Calculated properties

We ran HSE06+SOC on electrons in the conduction band of ordered Cd$_{0.25}$Zn$_{0.75}$Se [P$\bar{4}$m2] and found that its highest power factor over relaxation time (300 K) is 1.5 ×10¹⁰ W/(m K² s), its highest power factor over relaxation time (600 K) is 4.0 ×10¹⁰ W/(m K² s) and its highest power factor over relaxation time (900 K) is 7.1 ×10¹⁰ W/(m K² s).
When electrons in the conduction band of magnesium zinc oxide Mg$_{2}$ZnO$_{3}$ [Cmc2$_{1}$] is calculated with HSE06+SOC, the highest power factor over relaxation time (300 K) is 2.4 ×10¹⁰ W/(m K² s), the highest power factor over relaxation time (600 K) is 6.8 ×10¹⁰ W/(m K² s) and the highest power factor over relaxation time (900 K) is 12 ×10¹⁰ W/(m K² s).
We ran HSE06+SOC on holes in copper iodide CuI [P$\bar{3}$m1] and found that its highest power factor over relaxation time (300 K) is 3.6 ×10¹⁰ W/(m K² s), its highest power factor over relaxation time (600 K) is 12 ×10¹⁰ W/(m K² s) and its highest power factor over relaxation time (900 K) is 24 ×10¹⁰ W/(m K² s).
We ran HSE06+SOC on holes in strontium aluminum silicide SrAl$_{2}$Si$_{2}$ [P$\bar{3}$m1] and found that its highest power factor over relaxation time (300 K) is 5.7 ×10¹⁰ W/(m K² s), its highest power factor over relaxation time (600 K) is 18 ×10¹⁰ W/(m K² s) and its highest power factor over relaxation time (900 K) is 33 ×10¹⁰ W/(m K² s).
We ran r2SCAN+SOC on electrons in the conduction band of strontium zirconium oxide SrZrO$_{3}$ [Cmcm] and found that its highest power factor over relaxation time (with a coefficient of at least 100 microvolt per K, 300 K) is 5.7 ×10¹⁰ W/(m K² s) and its highest power factor over relaxation time (with a coefficient of at least 100 microvolt per K, 600 K) is 32 ×10¹⁰ W/(m K² s).
We ran r2SCAN+SOC on electrons in SrCaYBiO6 [P-1] and found that its highest power factor over relaxation time (300 K) is 8.6 ×10¹⁰ W/(m K² s), its highest power factor over relaxation time (600 K) is 27 ×10¹⁰ W/(m K² s) and its highest power factor over relaxation time (900 K) is 43 ×10¹⁰ W/(m K² s).
We ran r2SCAN+SOC on holes in Ba$_{2}$SrSeO$_{6}$ [Fm$\bar{3}$m] and found that its highest power factor over relaxation time (300 K) is 34 ×10¹⁰ W/(m K² s), its highest power factor over relaxation time (600 K) is 50 ×10¹⁰ W/(m K² s) and its highest power factor over relaxation time (900 K) is 55 ×10¹⁰ W/(m K² s).
When electrons in the conduction band of strontium bismuth oxide SrBiO$_{3}$ [C2/c] is calculated with HSE06+SOC, the highest power factor over relaxation time (300 K) is 5.5 ×10¹⁰ W/(m K² s), the highest power factor over relaxation time (600 K) is 17 ×10¹⁰ W/(m K² s) and the highest power factor over relaxation time (900 K) is 31 ×10¹⁰ W/(m K² s).
When electrons in the conduction band of TmBi intermetallic [Fm$\bar{3}$m] is calculated with r2SCAN+SOC (remark: The undoped crystal's own electrons and holes change the coefficient by 10 μV/K or more up to 10²¹ per cm³ at 300 K, up to 10²¹ at 600 K and up to 10²¹ at 900 K, and the second set's often at heavier doping and lower temperature too. Those values hang on the overlap, and on giving electrons and holes the same relaxation time. r2SCAN can close a real gap. In the DFT code and without spin-orbit coupling, HSE06 gives these bands no gap), the highest power factor over relaxation time (300 K) is 1.2 ×10¹⁰ W/(m K² s), the highest power factor over relaxation time (600 K) is 4.7 ×10¹⁰ W/(m K² s) and the highest power factor over relaxation time (900 K) is 10 ×10¹⁰ W/(m K² s).
We ran r2SCAN+SOC on electrons in the conduction band of bismuth scandium oxide Bi$_{3}$ScO$_{7}$ [C222$_{1}$] (remark: The undoped crystal's own electrons and holes change the coefficient by 10 μV/K or more up to 10²⁰ per cm³ at 300 K, up to 10²¹ at 600 K and up to 10²¹ at 900 K, and the second set's often at heavier doping and lower temperature too. Those values hang on the overlap, and on giving electrons and holes the same relaxation time. r2SCAN can close a real gap. HSE06 gives these bands a gap of 0.12 eV) and found that its highest power factor over relaxation time (300 K) is 9.0 ×10¹⁰ W/(m K² s), its highest power factor over relaxation time (600 K) is 12 ×10¹⁰ W/(m K² s) and its highest power factor over relaxation time (900 K) is 7.6 ×10¹⁰ W/(m K² s).
When holes in zabuyelite (Li$_{2}$CO$_{3}$) [C2/c] is calculated with r2SCAN+SOC (remark: The holes are so heavy that they may hop rather than move in bands, which the calculation assumes), the highest power factor over relaxation time (300 K) is 20 ×10¹⁰ W/(m K² s), the highest power factor over relaxation time (600 K) is 22 ×10¹⁰ W/(m K² s) and the highest power factor over relaxation time (900 K) is 20 ×10¹⁰ W/(m K² s).
We ran r2SCAN+SOC on holes in indium aluminum nitride InAl$_{2}$N$_{3}$ [Cmc2$_{1}$] and found that its highest power factor over relaxation time (300 K) is 32 ×10¹⁰ W/(m K² s), its highest power factor over relaxation time (600 K) is 61 ×10¹⁰ W/(m K² s) and its highest power factor over relaxation time (900 K) is 73 ×10¹⁰ W/(m K² s).
When electrons in the conduction band of SrZn(CO$_{3}$)$_{2}$ [R$\bar{3}$] is calculated with HSE06+SOC, the highest power factor over relaxation time (300 K) is 4.4 ×10¹⁰ W/(m K² s), the highest power factor over relaxation time (600 K) is 12 ×10¹⁰ W/(m K² s) and the highest power factor over relaxation time (900 K) is 22 ×10¹⁰ W/(m K² s).
We ran HSE06+SOC on electrons in Ca(NH2)2 [P21/c] and found that its highest power factor over relaxation time (300 K) is 2.8 ×10¹⁰ W/(m K² s), its highest power factor over relaxation time (600 K) is 7.9 ×10¹⁰ W/(m K² s) and its highest power factor over relaxation time (900 K) is 14 ×10¹⁰ W/(m K² s).
We ran r2SCAN+SOC on electrons in the conduction band of AgGaTeSe [Cc] (remark: The undoped crystal's own electrons and holes change the coefficient by 10 μV/K or more up to 10¹⁸ per cm³ at 900 K, and the second set's often at heavier doping and lower temperature too. Those values hang on the gap, and on giving electrons and holes the same relaxation time. r2SCAN usually makes a gap too narrow. HSE06 gives these bands a gap of 1.20 eV) and found that its highest power factor over relaxation time (300 K) is 1.1 ×10¹⁰ W/(m K² s), its highest power factor over relaxation time (600 K) is 3.1 ×10¹⁰ W/(m K² s) and its highest power factor over relaxation time (900 K) is 5.7 ×10¹⁰ W/(m K² s).
We ran r2SCAN+SOC on holes in Sn(PO$_{4}$)F [Pnma] and found that its highest power factor over relaxation time (300 K) is 15 ×10¹⁰ W/(m K² s), its highest power factor over relaxation time (600 K) is 18 ×10¹⁰ W/(m K² s) and its highest power factor over relaxation time (900 K) is 17 ×10¹⁰ W/(m K² s).